Relaxed structures from a DFT study of interstitial F at the C core of the basal 90° Shockley partial in SiC (P63mc)

They can include metastable forms and reference structures, such as a clean host or a free molecule. Learned potentials proposed many of the starting structures, and made any amorphous part.

The defect in the dipole's cell (C448FSi448, charge +1), relaxed in r2SCAN:
897
Lattice="19.5527 -20.1928 -1.5565 17.7566 20.1928 1.5522 0 0 12.3107" pbc="T T T"
Si 8.985 -2.399 -0.169
C 8.896 -5.511 -0.058
C 17.576 -17.964 -0.021
Si 19.362 -17.337 -0.019
C 19.452 -15.446 -0.02
Si 15.936 -14.794 -0.016
Si 21.237 -14.816 -0.022
C 15.97 -12.905 -0.015
C 21.282 -12.917 -0.021
Si 14.205 -12.277 -0.013
Si 19.509 -12.284 -0.018
Si 24.852 -12.303 -0.026
C 14.206 -10.404 -0.011
C 19.521 -10.393 -0.014
C 24.866 -10.395 -0.018
Si 12.431 -9.796 -0.012
Si 17.743 -9.764 -0.012
Si 23.084 -9.751 -0.016
Si 28.433 -9.759 -0.018
C 12.416 -7.922 -0.014
C 17.722 -7.872 -0.008
C 23.077 -7.842 -0.011
C 28.443 -7.831 -0.011
Si 8.888 -7.362 -0.031
Si 14.175 -7.286 -0.008
Si 19.491 -7.239 -0.009
Si 24.859 -7.195 -0.01
Si 30.235 -7.205 -0.018
C 14.135 -5.409 -0.003
C 19.438 -5.35 -0.006
C 24.83 -5.284 -0.004
C 30.262 -5.288 -0.022
Si 10.653 -4.896 -0.011
Si 5.417 -4.808 -0.009
Si 15.879 -4.75 -0.002
Si 21.203 -4.704 -0.008
Si 32.082 -4.689 -0.013
Si 26.62 -4.617 0.03
C 10.662 -3.063 0.002
C 5.512 -2.886 0.009
C 15.778 -2.858 0.006
C 21.087 -2.81 -0.009
C 32.164 -2.784 -0.019
Si 13.996 -2.257 0.01
Si 3.791 -2.236 0.005
Si 19.269 -2.197 -0.002
Si 24.642 -2.115 0.012
Si 30.374 -2.108 -0.031
C 13.782 -0.369 0.035
C 4.005 -0.323 0.025
C 19.056 -0.312 0.001
C 36.01 -0.302 -0.011
C 26.564 -2.683 0.091
Si 11.99 0.223 0.08
Si 27.168 0.537 0.37
F 6.999 0.088 0.816
Si 9.426 0.18 1.241
C 8.12 -3.056 1.397
Si 25.077 0.535 1.405
C 8.954 2.072 1.421
C 20.226 -17.977 1.522
Si 22.028 -17.353 1.524
C 22.116 -15.461 1.517
C 16.804 -15.431 1.521
Si 18.579 -14.804 1.518
Si 23.914 -14.842 1.509
C 13.325 -12.884 1.527
C 18.622 -12.91 1.52
C 23.952 -12.935 1.513
Si 16.855 -12.28 1.523
Si 22.176 -12.289 1.518
C 11.55 -10.414 1.529
C 16.86 -10.398 1.526
C 22.191 -10.391 1.522
C 27.54 -10.408 1.519
Si 9.774 -9.813 1.527
Si 15.085 -9.778 1.528
Si 20.408 -9.758 1.525
Si 25.761 -9.75 1.521
C 9.768 -7.948 1.517
C 15.065 -7.895 1.529
C 20.392 -7.86 1.529
C 25.763 -7.83 1.527
Si 11.536 -7.336 1.53
Si 16.826 -7.257 1.531
Si 22.168 -7.222 1.528
Si 27.55 -7.186 1.533
C 6.266 -5.453 1.527
C 11.518 -5.475 1.535
C 16.775 -5.372 1.536
C 22.12 -5.329 1.532
C 27.558 -5.267 1.545
Si 8.053 -4.903 1.472
Si 13.251 -4.794 1.536
Si 18.53 -4.725 1.534
Si 23.893 -4.674 1.533
Si 29.385 -4.655 1.531
C 2.899 -2.859 1.54
C 13.179 -2.902 1.549
C 18.415 -2.832 1.537
C 23.776 -2.78 1.536
C 29.455 -2.759 1.531
Si 11.412 -2.328 1.54
Si 16.614 -2.217 1.547
Si 21.94 -2.174 1.534
Si 33.116 -2.173 1.524
C 1.349 -0.312 1.542
C 21.692 -0.292 1.532
C 33.359 -0.281 1.496
Si 19.894 0.329 1.543
Si 35.157 0.338 1.518
Si 29.924 0.394 1.522
C 3.341 2.201 1.535
C 19.724 2.221 1.544
Si 5.155 2.81 1.516
Si 10.748 2.753 1.521
Si 16.154 2.821 1.549
Si 21.468 2.865 1.542
Si 31.854 2.894 1.54
C 5.243 4.702 1.522
C 10.682 4.654 1.531
C 16.065 4.712 1.544
C 21.394 4.75 1.546
C 31.919 4.779 1.54
Si 7.054 5.31 1.505
Si 12.468 5.314 1.54
Si 17.837 5.355 1.544
Si 28.424 5.456 1.547
C 7.076 7.229 1.523
C 12.441 7.224 1.541
C 17.797 7.251 1.544
C 23.117 7.283 1.549
C 28.425 7.32 1.543
Si 10.654 7.855 1.537
Si 16.012 7.87 1.544
Si 21.341 7.887 1.546
Si 26.65 7.912 1.55
C 10.658 9.772 1.54
C 16.007 9.765 1.544
C 21.329 9.767 1.545
C 26.644 9.775 1.542
Si 14.23 10.402 1.543
Si 19.559 10.397 1.545
Si 24.868 10.38 1.543
C 14.253 12.309 1.546
C 19.575 12.291 1.545
C 24.868 12.251 1.54
Si 16.041 12.93 1.546
Si 21.351 12.901 1.545
C 16.099 14.826 1.548
C 21.397 14.792 1.546
Si 17.893 15.451 1.549
Si 16.255 17.995 1.549
Si 6.417 -2.454 1.587
Si 27.661 -2.093 1.606
C 11.164 -0.435 1.611
C 16.391 -0.332 1.564
Si 3.144 0.319 1.562
Si 14.571 0.283 1.591
C 14.38 2.175 1.555
C 30.081 2.288 1.556
C 24.909 2.386 1.552
Si 26.66 2.99 1.602
C 26.663 4.846 1.574
Si 23.145 5.403 1.552
C 18.009 17.35 1.553
C 28.155 -0.24 1.736
C 6.951 -0.71 2.188
C 8.386 -0.612 2.647
Si 24.854 -12.305 3.05
C 8.892 -5.493 3.038
Si 8.879 -2.43 2.961
Si 24.683 -2.118 3.044
C 24.409 -0.236 3.002
C 30.818 -0.249 3.012
Si 32.56 0.361 3.047
C 6.072 2.124 3.032
Si 7.95 2.716 2.975
C 7.953 4.636 3.024
C 17.57 -17.963 3.057
Si 19.357 -17.336 3.058
C 19.448 -15.445 3.057
Si 15.946 -14.781 3.061
Si 21.234 -14.815 3.053
C 15.976 -12.897 3.063
C 21.28 -12.916 3.055
Si 14.207 -12.279 3.067
Si 19.508 -12.283 3.06
C 14.208 -10.406 3.068
C 19.52 -10.393 3.064
C 24.867 -10.395 3.058
Si 12.434 -9.8 3.067
Si 17.741 -9.765 3.066
Si 23.084 -9.751 3.061
Si 28.433 -9.758 3.061
C 12.421 -7.932 3.066
C 17.721 -7.873 3.069
C 23.077 -7.842 3.066
C 28.443 -7.83 3.072
Si 8.889 -7.354 3.056
Si 14.177 -7.288 3.068
Si 19.49 -7.24 3.069
Si 24.86 -7.196 3.066
Si 30.235 -7.205 3.074
C 14.138 -5.41 3.072
C 19.436 -5.351 3.073
C 24.833 -5.287 3.068
C 30.264 -5.289 3.082
Si 10.642 -4.86 3.065
Si 5.412 -4.841 3.086
Si 15.879 -4.748 3.076
Si 21.201 -4.706 3.071
Si 32.088 -4.697 3.072
Si 26.623 -4.619 3.074
C 5.502 -2.962 3.111
C 10.623 -2.974 3.08
C 15.776 -2.855 3.084
C 21.081 -2.814 3.072
C 32.183 -2.802 3.075
C 26.572 -2.687 3.078
Si 3.794 -2.253 3.084
Si 13.988 -2.253 3.096
Si 19.266 -2.198 3.077
Si 30.412 -2.112 3.068
C 3.997 -0.351 3.092
C 19.046 -0.315 3.076
C 36.001 -0.301 3.067
Si 0.498 0.325 3.084
Si 17.248 0.311 3.09
Si 22.553 0.361 3.051
C 11.658 2.114 3.093
C 17.069 2.204 3.086
C 22.353 2.247 3.083
C 32.707 2.255 3.072
C 27.525 2.376 3.148
Si 13.454 2.781 3.094
Si 18.825 2.844 3.081
Si 24.069 2.929 3.102
Si 34.479 2.873 3.069
Si 29.274 2.998 3.091
C 13.374 4.679 3.082
C 18.739 4.731 3.082
C 24.029 4.801 3.102
C 29.298 4.85 3.081
Si 9.759 5.279 3.065
Si 15.156 5.335 3.084
Si 20.499 5.374 3.084
Si 25.781 5.443 3.108
Si 31.068 5.435 3.079
C 9.757 7.207 3.074
C 15.12 7.238 3.083
C 20.462 7.263 3.084
C 25.769 7.31 3.093
Si 7.978 7.866 3.066
Si 13.333 7.86 3.082
Si 18.682 7.878 3.083
Si 23.993 7.902 3.088
Si 29.31 7.915 3.083
C 13.332 9.767 3.082
C 18.672 9.767 3.083
C 23.984 9.77 3.083
Si 11.554 10.42 3.08
Si 16.899 10.399 3.083
Si 22.212 10.389 3.083
C 11.57 12.343 3.083
C 16.921 12.299 3.084
C 22.219 12.273 3.083
Si 18.701 12.919 3.085
Si 23.994 12.863 3.079
Si 13.367 12.951 3.083
C 18.758 14.812 3.086
C 13.413 14.852 3.084
Si 20.542 15.429 3.087
Si 15.222 15.467 3.085
C 15.33 17.366 3.085
Si 18.912 17.982 3.092
C 13.701 -0.37 3.151
Si 11.828 0.213 3.206
Si 5.766 0.265 3.254
Si 27.873 0.564 3.442
Si 8.388 0.211 4.387
C 8.074 -3.028 4.53
Si 29.967 0.539 4.47
C 8.8 2.079 4.516
C 20.224 -17.975 4.592
Si 22.025 -17.35 4.591
C 22.114 -15.457 4.588
C 16.801 -15.434 4.599
Si 18.577 -14.805 4.597
Si 23.912 -14.837 4.579
C 13.323 -12.891 4.606
C 18.621 -12.91 4.599
C 23.95 -12.931 4.586
Si 16.854 -12.28 4.603
Si 22.175 -12.287 4.593
C 11.552 -10.415 4.607
C 16.86 -10.397 4.606
C 22.19 -10.389 4.599
C 27.539 -10.407 4.596
Si 9.775 -9.816 4.604
Si 15.085 -9.776 4.606
Si 20.408 -9.757 4.603
Si 25.761 -9.748 4.598
C 9.77 -7.953 4.594
C 15.064 -7.893 4.609
C 20.394 -7.857 4.607
C 25.762 -7.827 4.605
Si 11.536 -7.336 4.6
Si 16.826 -7.256 4.609
Si 22.171 -7.219 4.606
Si 27.545 -7.176 4.611
C 6.264 -5.474 4.613
C 11.519 -5.473 4.599
C 16.775 -5.371 4.614
C 22.127 -5.323 4.608
C 27.536 -5.243 4.624
Si 8.031 -4.889 4.578
Si 13.259 -4.806 4.614
Si 18.529 -4.725 4.612
Si 23.905 -4.667 4.606
Si 29.34 -4.604 4.608
C 2.895 -2.864 4.619
C 13.198 -2.924 4.628
C 18.414 -2.833 4.616
C 23.81 -2.765 4.599
C 29.338 -2.63 4.603
Si 6.393 -2.318 4.645
Si 16.617 -2.218 4.623
Si 21.951 -2.171 4.604
Si 33.127 -2.174 4.605
C 1.362 -0.316 4.627
C 16.407 -0.332 4.63
C 21.693 -0.292 4.581
C 33.359 -0.282 4.601
Si 14.6 0.285 4.65
Si 19.892 0.328 4.604
Si 35.154 0.339 4.609
Si 25.117 0.387 4.6
C 3.365 2.19 4.616
C 14.397 2.178 4.628
C 19.718 2.221 4.619
C 24.956 2.285 4.633
C 30.138 2.39 4.619
Si 10.691 2.687 4.608
Si 5.195 2.792 4.611
Si 16.162 2.824 4.625
Si 21.461 2.865 4.619
Si 31.888 2.936 4.613
C 10.654 4.619 4.612
C 5.254 4.69 4.599
C 16.07 4.714 4.622
C 21.391 4.751 4.622
C 26.661 4.833 4.649
C 31.939 4.808 4.615
Si 7.063 5.298 4.583
Si 12.454 5.297 4.618
Si 17.84 5.357 4.622
Si 23.139 5.416 4.628
Si 28.424 5.445 4.63
C 7.079 7.223 4.6
C 12.435 7.215 4.618
C 17.798 7.252 4.622
C 23.114 7.291 4.626
C 28.425 7.314 4.624
Si 10.653 7.856 4.614
Si 16.014 7.87 4.621
Si 21.339 7.889 4.623
Si 26.651 7.91 4.628
C 10.658 9.773 4.617
C 16.007 9.766 4.621
C 21.327 9.768 4.622
C 26.644 9.772 4.62
Si 14.23 10.405 4.62
Si 19.557 10.395 4.622
Si 24.87 10.379 4.621
C 14.252 12.312 4.622
C 19.572 12.287 4.623
C 24.87 12.252 4.618
Si 16.041 12.93 4.623
Si 21.346 12.893 4.623
C 16.098 14.826 4.624
C 21.39 14.778 4.625
Si 17.892 15.451 4.625
C 18.007 17.351 4.628
Si 16.252 17.995 4.625
Si 11.437 -2.379 4.651
Si 27.379 -2.063 4.673
C 6.619 -0.407 4.747
Si 3.175 0.3 4.656
Si 26.667 2.972 4.675
C 26.893 -0.232 4.798
C 11.033 -0.548 4.861
C 9.505 -0.567 5.581
Si 8.99 -2.399 6.004
C 17.573 -17.964 6.132
Si 19.358 -17.336 6.13
C 19.449 -15.445 6.133
Si 15.936 -14.795 6.139
Si 21.233 -14.813 6.128
C 15.97 -12.905 6.141
C 21.28 -12.914 6.132
Si 14.205 -12.277 6.143
Si 19.508 -12.282 6.137
Si 24.851 -12.297 6.125
C 14.206 -10.404 6.144
C 19.52 -10.392 6.141
C 24.865 -10.391 6.135
Si 12.431 -9.797 6.146
Si 17.742 -9.764 6.144
Si 28.433 -9.758 6.137
Si 23.083 -9.749 6.139
C 12.416 -7.923 6.146
C 17.722 -7.872 6.147
C 23.077 -7.841 6.144
C 28.443 -7.83 6.144
Si 8.888 -7.365 6.131
Si 14.176 -7.287 6.15
Si 19.491 -7.238 6.146
Si 24.859 -7.194 6.145
Si 30.235 -7.205 6.137
C 8.898 -5.516 6.11
C 19.438 -5.349 6.15
C 30.262 -5.288 6.133
Si 5.41 -4.823 6.146
Si 21.203 -4.704 6.147
Si 32.082 -4.689 6.142
C 21.088 -2.809 6.146
C 32.164 -2.784 6.136
Si 30.374 -2.108 6.124
C 24.232 -0.261 6.104
C 36.007 -0.303 6.139
C 30.641 -0.216 6.076
Si 22.489 0.351 6.131
Si 32.492 0.371 6.119
Si 7.954 2.731 6.095
Si 34.474 2.869 6.15
C 7.956 4.648 6.123
Si 9.76 5.286 6.145
Si 7.978 7.868 6.143
C 14.137 -5.41 6.156
C 24.83 -5.284 6.151
Si 10.654 -4.9 6.151
Si 15.881 -4.75 6.155
Si 26.62 -4.617 6.185
C 10.665 -3.068 6.167
C 5.49 -2.934 6.153
C 15.782 -2.859 6.164
C 26.564 -2.683 6.246
Si 14.001 -2.257 6.171
Si 3.79 -2.24 6.165
Si 19.269 -2.197 6.153
Si 24.642 -2.115 6.168
C 13.792 -0.369 6.194
C 4.053 -0.344 6.214
C 19.056 -0.312 6.156
Si 12.002 0.225 6.244
Si 0.489 0.326 6.152
Si 17.244 0.311 6.171
C 6.094 2.147 6.165
C 11.69 2.117 6.15
C 17.067 2.204 6.167
C 22.344 2.247 6.153
C 32.695 2.256 6.15
C 27.513 2.353 6.227
Si 13.468 2.794 6.159
Si 18.825 2.841 6.162
Si 24.064 2.934 6.155
Si 29.266 2.946 6.174
C 13.381 4.687 6.158
C 18.739 4.729 6.161
C 24.026 4.803 6.16
C 29.292 4.818 6.167
Si 15.16 5.339 6.159
Si 20.5 5.372 6.162
Si 25.781 5.441 6.182
Si 31.061 5.423 6.157
C 9.758 7.212 6.151
C 15.123 7.24 6.159
C 20.462 7.262 6.162
C 25.769 7.308 6.169
Si 13.334 7.86 6.156
Si 18.682 7.878 6.161
Si 23.993 7.9 6.165
Si 29.31 7.916 6.16
C 13.334 9.765 6.157
C 18.672 9.765 6.161
C 23.984 9.768 6.161
Si 11.556 10.415 6.157
Si 16.898 10.399 6.161
Si 22.211 10.386 6.161
C 11.575 12.332 6.161
C 16.919 12.298 6.162
C 22.218 12.268 6.161
Si 13.37 12.948 6.163
Si 18.7 12.917 6.162
Si 23.994 12.853 6.162
C 13.419 14.848 6.165
C 18.755 14.81 6.164
Si 20.539 15.427 6.166
Si 15.225 15.466 6.164
C 15.336 17.364 6.164
Si 18.913 17.979 6.17
Si 5.931 0.25 6.295
Si 27.168 0.537 6.526
Si 9.428 0.202 7.384
C 8.074 -3.037 7.537
Si 23.905 -14.818 7.649
Si 8.034 -4.887 7.626
C 33.357 -0.281 7.65
Si 25.077 0.535 7.56
C 8.967 2.095 7.572
C 20.218 -17.975 7.671
Si 22.015 -17.345 7.66
C 22.111 -15.453 7.666
C 16.804 -15.432 7.676
Si 18.579 -14.804 7.673
C 13.326 -12.884 7.682
C 18.622 -12.91 7.676
C 23.947 -12.919 7.662
Si 16.855 -12.28 7.678
Si 22.172 -12.283 7.671
C 11.55 -10.414 7.685
C 16.861 -10.398 7.681
C 22.189 -10.387 7.677
C 27.539 -10.405 7.675
Si 9.774 -9.813 7.685
Si 15.085 -9.778 7.684
Si 20.407 -9.756 7.68
Si 25.76 -9.749 7.676
C 9.768 -7.948 7.677
C 15.066 -7.895 7.686
C 20.392 -7.858 7.685
C 25.763 -7.829 7.682
Si 11.535 -7.333 7.69
Si 16.827 -7.257 7.687
Si 22.168 -7.222 7.684
Si 27.55 -7.185 7.688
C 6.259 -5.46 7.681
C 11.516 -5.471 7.697
C 16.777 -5.372 7.692
C 22.12 -5.328 7.687
C 27.558 -5.267 7.701
Si 13.249 -4.792 7.694
Si 18.531 -4.725 7.69
Si 23.893 -4.674 7.688
Si 29.385 -4.655 7.686
C 2.885 -2.871 7.692
C 13.176 -2.9 7.709
C 18.416 -2.832 7.694
C 23.776 -2.78 7.691
C 29.455 -2.759 7.687
Si 6.378 -2.363 7.688
Si 11.409 -2.316 7.699
Si 16.617 -2.217 7.704
Si 21.94 -2.173 7.69
Si 33.115 -2.174 7.679
C 1.331 -0.314 7.69
C 16.395 -0.331 7.721
C 21.692 -0.292 7.687
Si 3.127 0.311 7.694
Si 14.576 0.284 7.748
Si 19.894 0.329 7.699
Si 35.153 0.338 7.669
Si 29.924 0.394 7.677
C 3.34 2.203 7.683
C 14.382 2.177 7.712
C 19.723 2.221 7.7
C 30.081 2.287 7.711
C 24.909 2.386 7.707
Si 5.166 2.82 7.666
Si 10.755 2.76 7.676
Si 16.155 2.822 7.705
Si 21.468 2.865 7.697
Si 31.854 2.893 7.695
C 5.24 4.714 7.672
C 10.687 4.66 7.687
C 16.066 4.713 7.7
C 21.394 4.75 7.702
C 26.663 4.846 7.729
C 31.919 4.779 7.695
Si 7.052 5.319 7.656
Si 12.47 5.317 7.696
Si 17.838 5.355 7.7
Si 23.146 5.403 7.708
Si 28.424 5.455 7.703
C 7.075 7.236 7.677
C 12.443 7.227 7.696
C 17.797 7.251 7.7
C 23.118 7.282 7.705
C 28.426 7.32 7.699
Si 10.655 7.857 7.692
Si 16.013 7.87 7.699
Si 21.341 7.886 7.702
Si 26.651 7.911 7.706
C 10.658 9.773 7.695
C 16.007 9.765 7.699
C 21.329 9.765 7.7
C 26.645 9.773 7.699
Si 14.229 10.402 7.699
Si 19.558 10.394 7.7
Si 24.869 10.377 7.701
C 24.869 12.245 7.699
C 14.252 12.309 7.701
C 19.572 12.287 7.701
Si 16.04 12.929 7.701
Si 21.347 12.894 7.7
C 16.097 14.824 7.702
C 21.39 14.779 7.701
Si 17.89 15.449 7.703
C 18.005 17.347 7.704
Si 16.254 17.995 7.701
Si 27.661 -2.092 7.762
C 11.171 -0.424 7.771
Si 26.66 2.99 7.757
C 6.76 -0.524 7.883
C 28.155 -0.24 7.891
C 8.282 -0.53 8.63
Si 8.814 -2.362 9.073
Si 7.935 2.729 9.115
C 17.57 -17.963 9.213
Si 19.356 -17.336 9.212
C 19.449 -15.445 9.212
Si 15.947 -14.781 9.217
Si 21.234 -14.813 9.207
C 15.977 -12.897 9.219
C 21.281 -12.914 9.211
Si 14.208 -12.279 9.222
Si 19.508 -12.283 9.215
Si 24.852 -12.302 9.205
C 14.208 -10.406 9.223
C 19.52 -10.393 9.219
C 24.866 -10.394 9.214
Si 12.434 -9.8 9.223
Si 17.741 -9.765 9.222
Si 23.083 -9.75 9.217
Si 28.433 -9.757 9.217
C 12.422 -7.931 9.222
C 17.722 -7.874 9.225
C 23.077 -7.842 9.222
C 28.443 -7.83 9.227
Si 8.886 -7.345 9.21
Si 14.178 -7.287 9.224
Si 19.49 -7.239 9.224
Si 24.859 -7.196 9.222
Si 30.235 -7.205 9.23
C 8.882 -5.481 9.189
C 14.138 -5.409 9.227
C 19.437 -5.351 9.228
C 24.833 -5.287 9.224
C 30.264 -5.289 9.238
Si 5.408 -4.82 9.225
Si 10.624 -4.838 9.215
Si 15.879 -4.748 9.231
Si 21.201 -4.706 9.226
Si 32.088 -4.697 9.228
Si 26.623 -4.619 9.23
C 5.491 -2.939 9.233
C 10.578 -2.941 9.225
C 15.775 -2.854 9.24
C 21.082 -2.814 9.228
C 32.184 -2.802 9.231
C 26.572 -2.687 9.233
Si 3.778 -2.246 9.224
Si 19.267 -2.198 9.233
Si 24.683 -2.118 9.2
Si 30.412 -2.112 9.223
C 3.95 -0.342 9.23
C 19.047 -0.314 9.232
C 35.991 -0.301 9.22
C 24.409 -0.236 9.157
C 30.819 -0.249 9.167
Si 0.481 0.327 9.227
Si 5.74 0.26 9.205
Si 17.249 0.312 9.247
Si 22.553 0.361 9.206
Si 32.561 0.361 9.203
C 11.661 2.119 9.249
C 6.048 2.152 9.183
C 17.069 2.205 9.242
C 22.353 2.247 9.238
C 32.708 2.255 9.227
Si 18.825 2.844 9.237
Si 34.479 2.872 9.224
Si 29.275 2.998 9.247
C 7.949 4.647 9.175
C 13.376 4.681 9.238
C 18.739 4.731 9.238
C 29.299 4.849 9.237
Si 9.758 5.283 9.219
Si 15.157 5.336 9.24
Si 20.499 5.374 9.24
Si 31.068 5.435 9.234
C 9.756 7.209 9.229
C 15.121 7.239 9.238
C 20.462 7.263 9.24
C 25.769 7.309 9.248
Si 7.978 7.87 9.22
Si 13.333 7.861 9.237
Si 18.682 7.878 9.239
Si 23.993 7.901 9.244
Si 29.31 7.915 9.239
C 13.332 9.767 9.238
C 18.672 9.766 9.239
C 23.983 9.769 9.24
Si 11.553 10.42 9.235
Si 16.898 10.399 9.238
Si 22.211 10.388 9.239
C 11.569 12.344 9.239
C 16.919 12.298 9.239
C 22.218 12.27 9.239
Si 18.699 12.916 9.24
Si 23.992 12.862 9.236
Si 13.367 12.951 9.238
C 18.753 14.808 9.241
C 13.413 14.851 9.239
Si 20.536 15.425 9.24
Si 15.222 15.467 9.24
C 15.329 17.366 9.239
Si 18.906 17.98 9.242
Si 13.988 -2.249 9.251
C 13.705 -0.367 9.308
C 27.525 2.376 9.303
Si 13.455 2.783 9.251
Si 24.069 2.929 9.257
C 24.029 4.801 9.257
Si 25.781 5.443 9.263
Si 11.831 0.22 9.36
Si 27.874 0.564 9.597
Si 8.331 0.219 10.44
Si 29.968 0.539 10.626
Si 22.02 -17.347 10.747
C 22.114 -15.457 10.745
Si 23.91 -14.833 10.738
C 23.951 -12.929 10.745
C 9.77 -7.95 10.745
C 11.513 -5.463 10.746
Si 8.023 -4.867 10.722
C 8.052 -2.995 10.668
C 6.542 -0.387 10.721
C 21.693 -0.292 10.737
C 8.781 2.08 10.652
Si 5.156 2.862 10.705
C 5.238 4.734 10.737
Si 7.059 5.308 10.732
C 20.223 -17.975 10.75
C 16.802 -15.434 10.755
Si 18.579 -14.806 10.754
C 13.322 -12.891 10.761
C 18.622 -12.911 10.755
Si 16.855 -12.28 10.758
Si 22.175 -12.287 10.75
C 11.551 -10.414 10.761
C 16.86 -10.397 10.761
C 22.19 -10.39 10.755
C 27.538 -10.408 10.752
Si 9.775 -9.814 10.757
Si 15.085 -9.776 10.761
Si 20.408 -9.757 10.758
Si 25.761 -9.749 10.754
C 15.065 -7.893 10.764
C 20.394 -7.858 10.762
C 25.762 -7.828 10.761
Si 11.533 -7.329 10.751
Si 16.827 -7.256 10.764
Si 22.171 -7.22 10.761
Si 27.545 -7.176 10.767
C 6.258 -5.454 10.762
C 16.775 -5.371 10.769
C 22.127 -5.323 10.764
C 27.536 -5.243 10.78
Si 13.254 -4.802 10.766
Si 18.529 -4.725 10.768
Si 23.905 -4.667 10.762
Si 29.34 -4.604 10.763
C 2.897 -2.858 10.775
C 13.185 -2.92 10.777
C 18.414 -2.833 10.772
C 23.81 -2.765 10.755
C 29.338 -2.63 10.759
Si 11.42 -2.367 10.792
Si 6.368 -2.289 10.755
Si 16.617 -2.217 10.778
Si 21.951 -2.171 10.76
Si 33.127 -2.174 10.761
Si 27.379 -2.063 10.828
C 1.335 -0.314 10.776
C 16.407 -0.331 10.786
C 33.359 -0.282 10.758
Si 3.118 0.318 10.759
Si 14.6 0.286 10.806
Si 19.893 0.329 10.76
Si 35.153 0.339 10.766
Si 25.117 0.387 10.756
C 3.341 2.207 10.755
C 14.396 2.179 10.785
C 19.719 2.221 10.775
C 24.956 2.285 10.789
C 30.139 2.39 10.775
Si 10.684 2.685 10.758
Si 16.162 2.825 10.781
Si 21.461 2.865 10.774
Si 31.888 2.936 10.769
Si 26.667 2.972 10.831
C 10.65 4.618 10.766
C 16.07 4.714 10.777
C 21.392 4.751 10.778
C 26.661 4.833 10.805
C 31.939 4.808 10.771
Si 12.452 5.296 10.773
Si 17.84 5.357 10.777
Si 23.139 5.416 10.784
Si 28.424 5.445 10.786
C 7.079 7.229 10.755
C 12.434 7.215 10.773
C 17.798 7.252 10.778
C 23.113 7.29 10.782
C 28.425 7.314 10.779
Si 10.652 7.856 10.769
Si 16.013 7.87 10.777
Si 21.339 7.89 10.779
Si 26.65 7.911 10.784
C 10.657 9.773 10.773
C 16.007 9.766 10.777
C 21.327 9.768 10.778
C 26.643 9.772 10.776
Si 14.23 10.405 10.776
Si 19.557 10.396 10.778
Si 24.869 10.382 10.778
C 14.252 12.312 10.777
C 19.572 12.288 10.778
C 24.869 12.255 10.775
Si 16.041 12.93 10.778
Si 21.346 12.896 10.777
C 16.097 14.826 10.779
C 21.389 14.781 10.779
Si 17.891 15.45 10.78
C 18.004 17.351 10.783
Si 16.249 17.995 10.78
C 11.013 -0.539 11.006
C 26.893 -0.232 10.954
C 9.461 -0.555 11.693
Si 5.684 0.423 12.054
C 30.641 -0.216 12.232
C 6.022 2.225 12.248
Si 7.941 2.728 12.229
C 24.233 -0.261 12.26
Si 0.49 0.328 12.314
Si 17.243 0.311 12.327
Si 22.489 0.351 12.286
Si 32.493 0.371 12.276
C 11.682 2.115 12.304
C 17.067 2.204 12.322
C 22.344 2.246 12.309
C 32.696 2.256 12.306
Si 13.464 2.793 12.314
Si 18.825 2.841 12.317
Si 24.064 2.934 12.311
Si 29.266 2.946 12.329
Si 34.476 2.869 12.307
C 7.95 4.643 12.276
C 13.378 4.686 12.313
C 18.739 4.729 12.317
C 24.026 4.803 12.315
C 29.292 4.819 12.323
Si 9.757 5.284 12.299
Si 15.159 5.338 12.314
Si 20.5 5.373 12.318
Si 25.781 5.441 12.337
Si 31.061 5.424 12.312
C 9.756 7.209 12.306
C 15.122 7.239 12.314
C 20.462 7.263 12.318
C 25.768 7.309 12.324
Si 7.977 7.867 12.299
Si 13.333 7.859 12.312
Si 18.682 7.878 12.317
Si 23.993 7.901 12.321
Si 29.31 7.916 12.315
C 13.333 9.764 12.313
C 18.672 9.767 12.317
C 23.983 9.77 12.316
Si 11.556 10.415 12.313
Si 16.898 10.399 12.316
Si 22.212 10.39 12.317
C 11.575 12.332 12.317
C 16.92 12.299 12.317
C 22.219 12.273 12.316
Si 13.37 12.949 12.318
Si 18.701 12.919 12.317
Si 23.992 12.866 12.315
C 13.419 14.848 12.321
C 18.757 14.813 12.319
Si 20.541 15.431 12.318
Si 15.225 15.466 12.32
C 15.336 17.365 12.321
Si 18.909 17.979 12.324
C 27.513 2.353 12.382
